First-principles data

chalcopyrite CdGeAs2 (I-42d), antisite As on the Ge sublattice
functional: r2SCAN+rVV10 with HSE06 band edges
transition level above valence band (+1/0): 0.52 eV
transition level below conduction band (+1/0): 0.00 eV

BaBi2O4 (C2/m), interstitial H atom
functional: r2SCAN+rVV10 with HSE06 band edges
transition level above valence band (+1/-1): 3.16 eV
transition level below conduction band (+1/-1): 0.56 eV

Pb2Ti3O8 (C2/m), Pb interstitial
functional: r2SCAN+rVV10 with HSE06 band edges
remark: further charges may be stable
transition level above valence band (+4/+2): 0.42 eV
transition level below conduction band (+4/+2): 2.39 eV
transition level above valence band (+2/+1): 1.71 eV
transition level below conduction band (+2/+1): 1.11 eV

SrZn2Sb2 (P-3m1), Li on the Zn site
functional: HSE
transition level above valence band (0/-1): 0.01 eV
transition level below conduction band (0/-1): 0.36 eV

Au2(Se2O5)(SeO3)2 (C2/c), O vacancy, site 8f at 0.13 0.05 0.75
functional: DD-RSH-CAM
remark: further charges may be stable
transition level above valence band (+2/+1): 2.06 eV
transition level below conduction band (+2/+1): 2.16 eV
transition level above valence band (+1/0): 2.51 eV
transition level below conduction band (+1/0): 1.71 eV

MgZn2(AsO4)2 (P21/c), Si on the As site
functional: HSE
transition level above valence band (0/-1): 1.39 eV
transition level below conduction band (0/-1): 3.50 eV

hexagonal BN, C on the N site next to the B vacancy
functional: r²SCAN
remark: C_N–v_B(+1) can rearrange into a lower defect; C_N–v_B can rearrange into a lower defect
transition level above valence band (+1/-1): 2.17 eV

Cu2Al2TeS3 (C2), Al on Cu's site
functional: r2SCAN with HSE06 band edges
remark: further charges may be stable
transition level above valence band (+2/0): 1.46 eV
transition level below conduction band (+2/0): 0.92 eV

cubic Y2O3 (Ia-3), Ca on Y's site next to a vacancy of Y
functional: PBE0
remark: Ca_Y–v_Y(-4) may not be converged
transition level above valence band (-3/-4): 2.64 eV

MgAl2TiO6 (R3), Sc on the Mg site
functional: HSE
remark: further charges may be stable
transition level above valence band (+1/0): 4.23 eV
transition level below conduction band (+1/0): 1.01 eV

Lu2WO6 (P2/c), O vacancy, site 4g at 0.35 0.03 0.07
functional: HSE
remark: further charges may be stable
transition level above valence band (+2/+1): 3.61 eV
transition level below conduction band (+2/+1): 1.10 eV
transition level above valence band (+1/0): 3.79 eV
transition level below conduction band (+1/0): 0.92 eV

ordered AgCd0.5Zn1.5GaS4 (P1), S vacancy, site 1a at 0.39 0.01 0.01
functional: r2SCAN with HSE06 band edges
remark: further charges may be stable
transition level above valence band (+2/0): 1.09 eV
transition level below conduction band (+2/0): 1.57 eV
transition level above valence band (0/-1): 2.64 eV
transition level below conduction band (0/-1): 0.02 eV